Calculated properties

compound & space group & system & functional & remark & result \\
\hline
wurtzite AlN with La on 16.7% of the cation sites & - & (0001) film at +1% biaxial strain, one quasi-random Al40La8N48 cell & LDA & not checked against measurements & a-axis lattice parameter 3.257 Å; c lattice parameter 5.109 Å \\
ordered Hf0.5Zr0.5O2 & No. 2 & Er incorporated on the Hf sublattice (Er_Hf), atomically ordered alloy & r²SCAN with HSE06 band edges + a polaron self-interaction correction & a charge may not be stable; the host's gap may be too narrow; the carriers probably lie mostly on the host's atoms; this method missed its lab check; 4f levels left out & E(+1/0) - E_VBM 0.69 eV; E_CBM - E(+1/0) 4.68 eV; E(0/-1) - E_VBM 0.71 eV; E_CBM - E(0/-1) 4.67 eV \\
amorphous In-Ga-Zn-O (In:Ga:Zn = 2:1:1) & - & In atom (with a share of the trapped electrons; neighbours O at 2.13, 2.16, 2.17 and 2.39 Å; nearest metal Zn at 2.88 Å; 1.91 Å from the defect) at an O vacancy (charge 0; the missing O was bonded to 2 In and 2 Zn; nearest metals Zn at 1.6 Å, In at 1.9 Å, In at 2.2 Å, Zn at 2.4 Å and In at 3.5 Å) & HSE06 ΔSCF on r²SCAN geometries & not checked against measurements; a learned potential made the glass & ΔE_B(In 3d) with respect to the pristine-film In average 0.04 eV \\
SiGe (F-43m) at a substitutional P doping level of 8.7×10²⁰ cm⁻³ (Ge-site dopant fraction x = 3.7%) & - & ordered alloy, neutral dopants in a periodic supercell, undoped r2SCAN lattice parameters, without SOC & HSE06 on r²SCAN geometries & not checked against measurements & n/N_D 1; theoretical undoped host band gap 1.100 eV \\
amorphous HfO2 & - & reaction Hf-O + NH3 → Hf-NH2 + H-O of one molecule with one Hf-O bond, at one 2.04 Å bond picked as typical, with the attacked Hf bonded to 6 O, and the leaving O to 3 Hf at angles of 103° and 140° to the bond & r²SCAN+rVV10 & barely checked against measurements; a learned potential made the glass; other bonds change too; probably about 0.2 eV too low, to judge by coupled cluster on molecules; the search is unsure in glasses with a metal; includes the molecule's move from another atom, where it may react more easily; the attacked bond doesn't fully break & ΔE‡ relative to the molecule's lowest minimum beside the bond 2.44 eV \\
alpha-quartz silica & No. 154 & As incorporated on the Si sublattice paired with Al incorporated on the Si sublattice (As_Si–Al_Si), q = 0, point group C1 & PBEsol at r²SCAN's lattice & - & mean separation of the defect's aluminum atom from 3 neighbouring oxygen atoms 1.724 Å \\
the gas-phase ion-pair formation e⁻ + InHFCl → InHCl⁺ + F⁻ + e⁻ & - & - & r²SCAN-D4//ωB97X-D3(BJ) & not checked against measurements & thermodynamic energy threshold E_thr at 0 K 8.94 eV \\
O at an interstitial site in amorphous Ga-Zn oxide (Ga:Zn = 5:1 at. ratio) & - & site that forms a peroxide in charge state 0, with one O bonded to Ga at 2.00 Å and Zn at 2.32 Å and the other to Ga at 1.89 and 1.93 Å & HISS & a learned potential made the glass; not checked against measurements, and a related check on crystals missed; a single hole may be bound too weakly; one site in one model & effective U of the defect -1.68 eV \\
the gas-phase dissociative electron attachment e⁻ + ZrF(OH)2 → ZrF(OH)⁻ + OH & - & - & CCSD(T)//ωB97X-D3(BJ) & not checked against measurements & thermodynamic energy threshold E_thr at 0 K 4.85 eV \\
amorphous In-Ga-Zn oxide (In:Ga:Zn = 3:1:1) & - & In atom (bonded to 6 O; to 5 O without the defect; 2.70 Å from the defect) at interstitial H (charge -1; as a hydroxyl; nearest metals In at 2.7 Å, In at 2.8 Å, In at 2.9 Å, In at 3.0 Å and Zn at 3.1 Å) & r2SCAN & not checked against measurements; a learned potential made the glass; metals trap two of the electrons, and in HSE06 such forms are almost never as stable as charge +1; includes a lasting rearrangement of the glass; without the cell's charged background, about 0.2 eV higher per unit of positive charge; with the core hole its sign may differ & In 1s binding energy shift in the initial-state approximation, relative to the In mean in the pristine film -0.03 eV; initial-state indium 1s core-electron binding energy minus that of the same atom without the defect 0.35 eV \\
clean RuAl(110) & - & surface Ru atom (bonded to 6 Al and 4 Ru, and to Cl of the adsorbate; level with the adsorbate-free surface's top heavy atom; one of 2 alike) beside reacted SiMe2Cl2 (split into C2H6Si (on Ru) and 2 × Cl (on Al and Ru)), surface coverage 1.00 nm⁻² & PBEsol ΔSCF on r²SCAN+rVV10 geometries & its lab check passed, but had no case like this; other products may be lower & Ru 3d5/2 core-level shift with respect to the substrate line -0.08 eV \\
elementary step CHNH2* → CNH2* + H* on the Si-terminated (210) surface of TiSi (cell with b < c < a) & - & - & RPBE//rev-vdW-DF2 & not checked against measurements & ΔE_rxn (species adsorbed separately) 0.48 eV \\